First-principles data

YMgPd4Al2 in R-3m | r²SCAN | imaginary part of the interband dielectric function at 0.5 eV: 104 | imaginary part of the interband dielectric function at 0.75 eV: 31 | imaginary part of the interband dielectric function at 1 eV: 20 | imaginary part of the interband dielectric function at 1.25 eV: 19 | imaginary part of the interband dielectric function at 1.5 eV: 18 | imaginary part of the interband dielectric function at 2 eV: 5.7
wurtzite-stannite Cu2HgSiS4 | r²SCAN | electron effective mass: 0.23 m₀
ZrCoNiSn in F-43m | r²SCAN | imaginary part of the interband dielectric function at 3 eV: 16 | imaginary part of the interband dielectric function at 5 eV: 12
Ba2 Pt3 Zn1 in Pmm2 | r²SCAN | imaginary part of the interband dielectric function at 0.5 eV: 15 | imaginary part of the interband dielectric function at 0.75 eV: 17 | imaginary part of the interband dielectric function at 1 eV: 8.6 | imaginary part of the interband dielectric function at 1.25 eV: 11 | imaginary part of the interband dielectric function at 1.5 eV: 12 | imaginary part of the interband dielectric function at 2 eV: 14
Ir1 K1 Na2 O4 in I-4 | r²SCAN shifted to the HSE06 gap | computed absorption onset energy minus bandgap: 0.04 eV | direct absorption edge (α = 10 μm⁻¹): 3.39 eV | α_dir(589 nm): 3.2 per μm | ideal solar cell efficiency for a 0.5 μm thick absorber with direct absorption only: 21.6 %
Mo5 Nb7 in Cmmm | r²SCAN | first-neighbor distance r(Nb–Mo): 2.76 Å | shortest Mo–Mo bond length: 2.78 Å | shortest Nb–Nb bond length: 2.84 Å
Ag2 F5 Rb1 in C2/c | r²SCAN | principal component of the electric field gradient at the rubidium site: -3.38 ×10²¹ V/m² | EFG asymmetry parameter η at the Rb site: 0.05 | magnitude of the Rb quadrupole coupling constant: 10.9 MHz | highest NQR transition frequency for Rb: 5.46 MHz
D019 Mg0.25Cd0.75 in P63/mmc | r²SCAN | imaginary part of the interband dielectric function at 0.5 eV: 89 | imaginary part of the interband dielectric function at 0.75 eV: 99 | imaginary part of the interband dielectric function at 1 eV: 127 | imaginary part of the interband dielectric function at 1.25 eV: 75 | imaginary part of the interband dielectric function at 1.5 eV: 35 | imaginary part of the interband dielectric function at 2 eV: 19
Cl8 Mg1 Rb6 in Fm-3m | r²SCAN+rVV10 | computed smallest direct band-gap energy Eg,dir: 5.19 eV
Cd2 F9 Ni1 Tl3 in P-3m1 | HSE06 | computed smallest direct band-gap energy Eg,dir: 4.88 eV | computed Eg (with SOC): 4.73 eV
C2H8Br3CdN in P21/c | r²SCAN+rVV10 | electron DOS effective mass: 0.74 m₀ | Nc at 300 K: 1.6e+19 cm⁻³ | energy separation to the next conduction band: 0.10 eV | hole mass: 4.9 m₀ | valence band DOS mass: 5.1 m₀ | hole effective density of states (Nv) at 300 K: 2.9e+20 cm⁻³
Al5 Cu3 Sr1 in Cmcm | r²SCAN | bare plasma frequency ωpl: 4.37 eV | √⟨v_F²⟩: 6.53 ×10⁵ m/s | ρ0 × λ: 17.7 ×10⁻¹⁶ Ω m² | lowest free-carrier plasma energy: 3.60 eV | maximum plasma frequency: 5.34 eV | ρλ product along the best axis: 12.6 ×10⁻¹⁶ Ω m²
Mn1 O12 Ti1 V4 in C2 | r²SCAN+U | energy offset ΔE to the next same-spin valence band: 0.01 eV
Mg1 O5 Te2 in Pbcn | HSE06 | computed electronic band gap: 3.37 eV
Ag1 C1 Sc1 Y2 in P4/mmm | r²SCAN | reflectance (λ = 450 nm): 42 % | reflectance (λ = 550 nm): 40 % | reflectance (λ = 633 nm): 39 % | reflectance (λ = 650 nm): 40 %
Au1 Ge1 Sr1 Zn2 in I4mm | r²SCAN | Sr 4d projected DOS at the Fermi level (states/eV per Sr atom): 0.41 | Au 5d projected DOS at the Fermi level (states/eV per Au atom): 0.060 | Zn 3d projected DOS at the Fermi level (states/eV per Zn atom): 0.007 | Ge 4s projected DOS at the Fermi level (states/eV per Ge atom): 0.027 | Ge 4p projected DOS at the Fermi level (states/eV per Ge atom): 0.32
CsSrUCl6 in P-31c | HSE06 | computed electronic band gap: 3.30 eV
H1 Li2 P1 Se4 in Pmn21 | r²SCAN | atomic volume: 23.7 Å³ per atom
Mg3 Pt1 Rh2 in P-3m1 | r²SCAN | Rh 4d projected DOS at the Fermi level (states/eV per Rh atom): 0.58 | Pt 5d projected DOS at the Fermi level (states/eV per Pt atom): 0.19
RbKTiCl6 in P312 | HSE06 | computed electronic band gap: 3.68 eV
Cs2LiTiCl6 in Immm | r²SCAN+U+rVV10 shifted to the HSE06 gap | α_dir(589 nm): 0.00 per μm | ideal solar cell efficiency for a 0.5 μm thick absorber with direct absorption only: 1.6 %
P1 Sb1 Y3 in Pnma | r²SCAN+rVV10 | net spin moment μS from a spin-orbit calculation: 0.23 μB per formula unit
Ba1 Pd1 Sn2 Zn1 in I-4m2 | r²SCAN | Re εr at 633 nm wavelength: 6.0 | imaginary part of the dielectric constant at a wavelength of 633 nm: 17
Al3 Pt12 V1 in P4/mmm | r²SCAN | E_f: -0.69 eV/atom
P1 Pd6 Sb2 in P-62m | r²SCAN | Pd 4d projected DOS at the Fermi level (states/eV per Pd atom): 0.38 | Sb 5s projected DOS at the Fermi level (states/eV per Sb atom): 0.14 | Sb 5p projected DOS at the Fermi level (states/eV per Sb atom): 0.58 | P 3p projected DOS at the Fermi level (states/eV per P atom): 0.60
Ca3InSb3 in Pnma | r²SCAN+rVV10 | electron mass parallel to the b-axis: 0.15 m₀ | electron mass parallel to the a-axis: 0.34 m₀ | electron effective mass me* along the c direction: 0.67 m₀
ScNi9Ge2 in P4/mmm | r²SCAN | imaginary part of the interband dielectric function at 0.5 eV: 45 | imaginary part of the interband dielectric function at 0.75 eV: 57 | imaginary part of the interband dielectric function at 1 eV: 51 | imaginary part of the interband dielectric function at 1.25 eV: 51 | imaginary part of the interband dielectric function at 1.5 eV: 44 | imaginary part of the interband dielectric function at 2 eV: 25
Ni6 Ru1 V2 in C2/m | r²SCAN | N(EF): 0.96 per eV per atom
RhIr2Si2 in P-3m1 | r²SCAN | density of states at the Fermi energy including spin-orbit interaction: 0.19 per eV per atom | cohesive energy per atom with spin-orbit coupling (SOC): 6.20 eV/atom
RhPd2Pt in P4/mmm | r²SCAN | resistivity–mean free path product along the worst axis: 8.23 ×10⁻¹⁶ Ω m² | charge-current spin polarization Pj: 5 %
Ir1 Pt3 Rh12 in P4/mmm | r²SCAN | Bader partial charge averaged over Rh sites: 0.09 e | Bader partial charge averaged over Ir sites: -0.14 e | Bader partial charge averaged over Pt sites: -0.32 e
Mg1 Pt1 Zr2 in P4mm | r²SCAN (remark: metallic, and in good metals electrons carry most of the heat) | B/G ratio: 2.05 | compressional wave velocity: 4.41 km/s | transverse sound velocity: 2.40 km/s | average sound velocity: 2.68 km/s | θD: 293 K | glass limit of κ_lat: 0.69 W/mK